- In-Ga-O in the amorphous phase (In:Ga at. ratio 3:1), O atom (bonded to 1 In and 2 Ga; 3.29 Å from the defect) at an O vacancy holding one H (charge +1; as H on metal; the missing O was bonded to 3 In and 1 Ga; nearest metals In at 2.0 Å, In at 2.4 Å, Ga at 2.5 Å, In at 2.6 Å and In at 2.8 Å): r2SCAN meta-GGA (remark: such values missed their lab check; a learned potential made the glass; includes a lasting rearrangement of the glass) quadrupole coupling C_Q of ¹⁷O 5.72 MHz, field-gradient asymmetry η 0.04
- Si$_2$H$_6$ decomposition (Si$_2$H$_6$* → 2 SiH$_3$*) on Si-terminated NiSi$_2$(111) predosed with 7.8 CO per nm², supercell area of 1.15 nm²: harmonic transition-state theory on RPBE//rev-vdW-DF2 (remark: the layer has a lower arrangement that the search missed; counts from the reactant's rearranged layer; the top may be too high, as its layer is in a higher form than the reactant's; the layer is metastable) log10 of the reaction probability per collision from the gas (300 °C, if the layer doesn't block it) -23.0
- H$_2$* → 2 H* on hfac-precovered Rh(211) (2.2 hfac nm⁻²), 1.78 nm² cell, hfac: hexafluoroacetylacetonate: r²SCAN+rVV10//rev-vdW-DF2 (remark: the same calculation in rev-vdW-DF2 missed its lab check on clean surfaces' barriers; the search may have missed a lower arrangement of the layer; the slab's lower magnetic state isn't used; the clean surface's cell may differ in width) energy of the transition state less that on the clean surface, both relative to the gas 0.27 eV
- Cl-terminated Si(001)-(2×1), reaction SiH4(g) + Cl* → SiH3* + HCl(g) (exchange with a surface group; the two bonds swap partners) at a surface Ge atom next to Si, 2.36 nm² supercell: ωB97M-V//r²SCAN+rVV10 (remark: not checked against measurements; a higher saddle may lie on the way; other bonds change too; the saddle covers only a later part of the step; the saddle covers only part of the step) reverse barrier (from the adsorbed products) 1.31 eV
- monoclinic HfO$_2$, substitutional Lu on the Hf site adjacent to substitutional Lu on the Hf site (Lu$_{\mathrm{Hf}}$–Lu$_{\mathrm{Hf}}$), N↑ − N↓ equivalent to 1 μB at q = -1 and 0 μB at q = -2, higher-lying local minimum at q = -1: HISS (remark: one charge is never the lowest (negative U); the pair isn't bound at some charges; the host also self-traps holes; from an extrapolated curve; such barriers missed their lab check, and real ones can be far lower) classical capture barrier from the configuration-coordinate curves (hole capture at charge -2) 0.00 eV, Marcus capture barrier (hole capture at charge -2) 0.01 eV
- bixbyite Y$_2$O$_3$, Y vacancy defect (Vac$_{\mathrm{Y}}$), Y site type: 6 × O at mean 2.28 Å, spin polarization 0 μB at q = -1 and 1 μB at q = -2, metastable minimum used for q = -2: DD-r²SCAN (remark: one charge is never the lowest (negative U); a lower electronic state was found; the carrier changes its orbital on the way; one vibration describes it poorly; such barriers missed their lab check, and real ones can be far lower) Marcus capture barrier (electron capture at charge -1) 0.03 eV
- (10$\bar{1}$0) face of beta-Si$_3$N$_4$, initially unpassivated, after 2.3 N per square nanometer are each substituted with 3 Br, reaction N(surface) + 3 HBr(g) → 3 Br(surface) + NH3(g), 1.32 nm² supercell: r²SCAN+rVV10 (remark: not checked against measurements; a rebuilt layer, which a real surface needn't reach) mean reaction energy (from zero up to this coverage) -4.86 eV, mean reaction energy (from 1.5 per nm² up to this coverage) -3.57 eV
- α-Al2O3 (R-3c), C on Al's site next to Mg on Al's site, charge -1, spin 1/2, about C1 symmetry, nucleus: Al with 6 O at 1.82 to 2.12 Å, 3.18 Å from the atom with the most spin: DD-PBE0 on HSE06 geometries (remark: the isotropic part lacks core polarization) isotropic ²⁷Al hyperfine coupling a 19.7 MHz, axial ²⁷Al hyperfine coupling b (A∥ = a + 2b) 1.86 MHz
- AlAs (F$\bar{4}$3m), compressive loading in the [100] direction, uniaxial stress state: r2SCAN meta-GGA volume change (at 24% compressive strain) -8.9 %, volume change (at 26% compressive strain) -9.9 %, volume change (at 28% compressive strain) -11.0 %, volume change (at 30% compressive strain) -12.1 %
- CoSn (P6/mmm), CoSn prototype, fully relaxed shear in the (0001)[$\bar{1}$2$\bar{1}$0] slip system: DFT (PBEsol) (remark: the same calculation in r2SCAN missed its lab check) ideal shear strength (first peak of the true stress) 12.2 GPa
- InGaZnO$_4$ (amorphous), In atom (neighbours O at 2.06, 2.07, 2.16 and 2.21 Å; H at 1.84 Å; nearest metal In at 3.24 Å; 1.84 Å from the defect) at an O vacancy holding two H (charge 0; as one H on metal and a hydroxyl; the missing O was bonded to 3 In; nearest metals In at 2.0 Å, In at 2.2 Å, In at 2.3 Å, Zn at 3.0 Å and In at 3.2 Å): LAK on r²SCAN geometries (remark: such values missed their lab check, which had only other elements; a learned potential made the glass; includes a lasting rearrangement of the glass; the sign means little, as η is near 1) quadrupole coupling C_Q of ¹¹⁵In -80 MHz, field-gradient asymmetry η 0.89
- In-Zn-O in the amorphous phase (In:Zn at. ratio 2:1), In atom (bonded to 4 O and 1 H; to 5 O without the defect; 2.04 Å from the defect) at an O vacancy holding two H (charge +2; as one H on metal and a hydroxyl; the missing O was bonded to 1 In and 2 Zn; nearest metals Zn at 1.7 Å, In at 2.1 Å, Zn at 2.5 Å, In at 3.4 Å and In at 3.5 Å): r2SCAN meta-GGA (remark: not checked against measurements; a learned potential made the glass; without the cell's charged background, about 0.2 eV higher per unit of positive charge; with the core hole its sign may differ) initial-state In 1s binding-energy shift (relative to its element's mean in the defect-free film) 0.84 eV, initial-state In 1s binding-energy shift (relative to the same atom without the defect) 0.74 eV
- α-cristobalite SiO$_2$(101) surface with 4.9 single silanol groups/nm², reaction O-SiH2(NEt2)* + H2O2 → O-SiH2(OOH)* + HNEt2 (co-reactant's ligand exchange; following O-H* + SiH2(NEt2)2 → O-SiH2(NEt2)* + HNEt2; the grafted Si is bonded to one O of the surface), cell area 1.63 nm²: transition-state theory on HSE06-D3(BJ)//r²SCAN+rVV10 with a CCSD(T) cluster correction (remark: r2SCAN+rVV10 missed its lab check on barriers; other bonds change too) log10 of the rate constant of crossing the barrier in s⁻¹ (from the adsorbed state, 300 °C) 8.8, log10 of the rate constant of crossing the barrier in s⁻¹ (from the adsorbed state, 400 °C) 9.3
- silicon nitride cluster model SiF$_3$-NHSiH$_3$ in the second intermediate state of its Si–N bond-breaking reaction with HF in water, 2 further explicit waters, etchant at 1 mol/L, associative path; at this point: adduct: B3LYP-D4/C-PCM Si-N distance (bond to the leaving group) 1.923 Å
- (0001) face of bare titanium, ordered monolayer of the amine C10H6F17N (R-NH2 → RNH2*, R = 1H,1H,2H,2H-perfluorodecyl), surface density 2.25 molecules per nm², 1 in each cell: rev-vdW-DF2 (remark: r2SCAN+rVV10's magnetism here may be an artefact; without spin, though the layer may be magnetic) number of gauche bonds in the tails 0 per cell, mean number of bonds to the surface 1 per molecule, bond length from the molecule's N to the surface's Ti 2.23 Å
- reaction Mo(CH2CHCH2)Cp(CO)2* → Mo(CH2CHCH2)Cp(CO)* + CO* on Mo(321): harmonic transition-state theory on rev-vdW-DF2 (remark: this method missed its lab check on barriers; an adsorbate's ring lies on the surface, and has nearly left its metal) log10 of the forward rate constant in s⁻¹ (200 °C) 8.3, log10 of the forward rate constant in s⁻¹ (300 °C) 9.2, log10 of the forward rate constant in s⁻¹ (400 °C) 9.9, log10 of the backward rate constant in s⁻¹ (300 °C, per site at unit coverages) 1.5
- bixbyite In$_2$O$_3$, substitutional Na on the In site (Na$_{\mathrm{In}}$), 1 × 10²⁰ cm⁻³ defects in the -2 charge state on C2 indium sites, excluding phonon scattering by free carriers: r²SCAN + T-matrix and Boltzmann transport (remark: this method missed its lab check on dopants that give free carriers; the defect's scattering is probably a little low; the change in the bonds probably reaches beyond the atoms calculated) lattice thermal conductivity at 200 K 20.0 W/(m K), lattice thermal conductivity at 400 K 9.03 W/(m K), lattice thermal conductivity at 600 K 6.08 W/(m K)
- WC (P$\bar{6}$m2), Rh at an interstitial site (Rh$_{\mathrm{i}}$): r2SCAN meta-GGA (remark: not checked against measurements) solution energy (against bulk Rh) 10.68 eV
- monoclinic ZrO$_2$ (P2$_1$/c), substitutional W on the Zr site (W$_{\mathrm{Zr}}$), charge 0, spin 1, about C1 symmetry, nucleus: O with 2 Zr at 2.05 to 2.13 Å and 1 W at 2.06 Å, 2.06 Å from the atom with the most spin: r²SCAN on HSE06 geometries quadrupole coupling eQVzz/h of ¹⁷O -2.72 MHz, net spin on the atom (in its Voronoi cell) 0.083 electrons
- diamond cubic Si (Fd-3m), N on Si's site next to S on Si's site, charge 0, spin 1/2, about C3v symmetry, nucleus: Si with 4 Si at 2.35 to 2.36 Å, 3.84 Å from the atom with the most spin, mean of 3 alike: PBEsol on HSE06 geometries (remark: the cell is far too small for this state; sensitive to the k-mesh) net spin on the atom (in its Voronoi cell) 0.007 electrons
- the reaction RhF3* → RhF2* + F* on Al/Rh-terminated RhAl(110) precovered with 3.0 Cl per nm², 1.01 nm² cell: RPBE//rev-vdW-DF2 (remark: the saddle has no imaginary mode on a rigid slab; the saddle is mainly another motion than the bond's breaking; the clean surface's value is doubtful; further bonds break past the saddle) energy of the transition state less that on the clean surface, both relative to the gas -0.82 eV
- MoSi2 (I4/mmm), dissolved Os, rich limits set by the pure elements or spontaneous vacancies, ignoring other compounds: optB86b-vdW on r²SCAN geometries (remark: not checked against measurements; may not be converged with the cell's size; this route is in doubt) equilibrium activation energy of diffusion as an interstitial, from its most stable site (Mo-rich) 7.29 eV, equilibrium activation energy of diffusion as an interstitial, from its most stable site (Si-rich) 8.67 eV
- an As vacancy near the interface of Al2O3 on cation-terminated In0.5Ga0.5As(001), 7.9 Å into the In0.5Ga0.5As from interface 1, the upper cation-terminated (001) face of In0.5Ga0.5As against Al2O3: TASK (remark: one site in one model; shallow levels aren't counted) stable charge with the Fermi level at the VBM of In0.5Ga0.5As 1 e, stable charge with the Fermi level at the CBM of In0.5Ga0.5As -1 e
- H$_2$PO$_4$⁻-mediated Al–O bond cleavage in the Al(OH)$_2$(H$_2$O)-OSi(OH)$_3$ cluster model of aluminum silicate in aqueous solution, +3 explicit H₂O, c(etchant) = 1 mol/L, metal first coordinates the entering group, alternative to the most favorable path found: LC-ωPBE-D3(BJ)/SMD//B3LYP-D4 (remark: this method missed its lab check; the metal has fewer neighbors than in many solids, so may react far more easily than its film; the metal may hold too few waters; ωB97M-V's barriers on metals are below measured ones; forms with a further bridge, which can be much lower, were left out) Gibbs energy barrier at 25 °C (largest rise from the reactants or any minimum reached first) 43.5 kJ/mol